{"formula": "RuNiAl2", "sg": "P4/mmm", "case": "+0.8% biaxial strain in the (001) plane", "xc": "MACE-MPA-0 (machine-learned potential)", "total energy per atom referenced to zero strain [meV per atom]": 1.912, "mean in-plane stress σ∥ (positive = tensile) [GPa]": 2.938}
{"formula": "Pd3Zn3SnGe", "sg": "Pm", "case": "+3.6% biaxial strain in the (001) plane", "xc": "PET-OMat-S (machine-learned potential)", "total energy per atom referenced to zero strain [meV per atom]": 10.58, "mean in-plane stress σ∥ (positive = tensile) [GPa]": 3.184}
{"formula": "WMoO6", "sg": "Pm", "case": "+1% biaxial strain in the (001) plane", "xc": "rev-vdW-DF2", "total energy per atom referenced to zero strain [meV per atom]": 2.184, "mean in-plane stress σ∥ (positive = tensile) [GPa]": 2.848}
{"formula": "Mo6PtAl", "sg": "P-4m2", "case": "+3% uniaxial strain along [100]", "xc": "SevenNet-0 (machine-learned potential)", "total energy per atom referenced to zero strain [meV per atom]": 14.80, "uniaxial stress (tension positive) [GPa]": 9.860}
{"formula": "TaWCo6", "sg": "P-6m2", "case": "+1.5% biaxial strain in the (11-20) plane, other dimensions held", "xc": "EAM (force field)", "total energy per atom referenced to zero strain [meV per atom]": 6.631, "mean in-plane stress σ∥ (positive = tensile) [GPa]": 5.624}
{"formula": "zincblende aluminum phosphide", "case": "+1.5% uniaxial strain along [001]", "xc": "MACE-MPA-0+D3(BJ) (machine-learned potential)", "total energy per atom referenced to zero strain [meV per atom]": 1.009, "uniaxial stress (tension positive) [GPa]": 1.093}
{"formula": "D019 Ti3Ga", "case": "+1.5% biaxial strain in the (0001) plane, other dimensions held", "xc": "r²SCAN", "total energy per atom referenced to zero strain [meV per atom]": 6.489, "mean in-plane stress σ∥ (positive = tensile) [GPa]": 4.153}
{"formula": "HfTiN", "sg": "Cmmm", "case": "-2% biaxial strain in the (100) plane", "xc": "PET-MAD-S 1.6 (machine-learned potential)", "total energy per atom referenced to zero strain [meV per atom]": 16.28, "mean in-plane stress σ∥ (positive = tensile) [GPa]": -9.780}
{"formula": "PtNiGeSi", "sg": "Pmn2_1", "case": "-1.6% uniaxial strain along [001]", "xc": "CHGNet 0.3.0 (machine-learned potential)", "total energy per atom referenced to zero strain [meV per atom]": 0.836, "uniaxial stress (tension positive) [GPa]": -1.010}
{"formula": "Rb2TaNbO6", "sg": "P4/mmm", "case": "+3.6% shear strain between [110] and [001]", "xc": "PET-OMAD-S (machine-learned potential)", "total energy per atom referenced to zero strain [meV per atom]": 5.350, "shear stress τ [GPa]": 3.699}
{"formula": "Co5Ag6Cu", "sg": "P3m1", "case": "-3.6% biaxial strain in the (10-10) plane, other dimensions held", "xc": "EAM (force field)", "total energy per atom referenced to zero strain [meV per atom]": 39.31, "mean in-plane stress σ∥ (positive = tensile) [GPa]": -13.18}
{"formula": "PbSn4Se5", "sg": "I4/mmm", "case": "+1.5% uniaxial strain along [100]", "xc": "vdW-DF-C09", "total energy per atom referenced to zero strain [meV per atom]": 1.032, "uniaxial stress (tension positive) [GPa]": 0.769}
{"formula": "GeSi3", "sg": "P2/m", "case": "+1% uniaxial strain along [100]", "xc": "GFN1-xTB (tight binding)", "total energy per atom referenced to zero strain [meV per atom]": 1.006, "uniaxial stress (tension positive) [GPa]": 1.423}
{"formula": "magnesite (magnesium carbonate)", "sg": "R-3c", "case": "+3% biaxial strain in the (11-20) plane, other dimensions held", "xc": "GGA-PBE", "total energy per atom referenced to zero strain [meV per atom]": 11.17, "mean in-plane stress σ∥ (positive = tensile) [GPa]": 6.176}
{"formula": "Li2FeCuO4", "sg": "I-4m2", "case": "-1.5% uniaxial strain along [001]", "xc": "PET-OMat-S (machine-learned potential)", "total energy per atom referenced to zero strain [meV per atom]": 0.936, "uniaxial stress (tension positive) [GPa]": -2.249}
{"formula": "LaGdO3", "sg": "P3m1", "case": "-2% biaxial strain in the (0001) plane", "xc": "MACE-MPA-0 (machine-learned potential)", "total energy per atom referenced to zero strain [meV per atom]": 9.691, "mean in-plane stress σ∥ (positive = tensile) [GPa]": -5.154}